As2 Cr1 Nb1 (P-3m1, no. 164) | r2SCAN meta-GGA | modulus of elasticity in shear 77 GPa | elastic modulus 191 GPa
Ge1 V1 Zr1 (P-62m, no. 189) | r2SCAN meta-GGA | modulus of elasticity in shear 84 GPa | elastic modulus 208 GPa
Ni4Cu (R-3m) | GGA-PBEsol | modulus of elasticity in shear 96 GPa | elastic modulus 251 GPa
MnFe2O4 (manganese ferrite) (R-3, no. 148) | r2SCAN meta-GGA | modulus of elasticity in shear 22 GPa | elastic modulus 63 GPa
Al1 Mn2 W1 (Fm-3m, no. 225) | r2SCAN meta-GGA | modulus of elasticity in shear 79 GPa | elastic modulus 203 GPa
ordered NbAs0.5P0.5 (Pmn21, no. 31) | GGA-PBEsol | modulus of elasticity in shear 88 GPa | elastic modulus 224 GPa
C2 Cd1 Hf1 Ti2 (P63/mmc, no. 194) | r2SCAN meta-GGA | modulus of elasticity in shear 88.3 GPa | elastic modulus 220 GPa
Mn2FeGe (I-4m2) | r2SCAN meta-GGA | modulus of elasticity in shear 61 GPa | elastic modulus 150 GPa
Cs2 H3 O8 P1 Se1 (P21/c, no. 14) | r2SCAN meta-GGA | modulus of elasticity in shear 7 GPa | elastic modulus 19 GPa
C5 Hf1 Nb4 (I4/m, no. 87) | r2SCAN meta-GGA | modulus of elasticity in shear 211 GPa | elastic modulus 512 GPa
Al1 Co2 Si2 (P3m1, no. 156) | r2SCAN meta-GGA | modulus of elasticity in shear 120 GPa | elastic modulus 300 GPa
La5 O12 Ti3 (P21/c, no. 14) | r2SCAN+U | modulus of elasticity in shear 56 GPa | elastic modulus 149 GPa
Ir3Ge7 (Im-3m) | r2SCAN meta-GGA | modulus of elasticity in shear 100 GPa | elastic modulus 249 GPa
Co1 Fe1 Pt2 (I4/mmm, no. 139) | r2SCAN meta-GGA | modulus of elasticity in shear 95 GPa | elastic modulus 250 GPa
Cr1 Mg2 O4 (Pbcm, no. 57) | r2SCAN meta-GGA | modulus of elasticity in shear 76 GPa | elastic modulus 194 GPa
Ca1 Fe1 Ir1 Si2 (I-4m2, no. 119) | r2SCAN meta-GGA | modulus of elasticity in shear 69 GPa | elastic modulus 175 GPa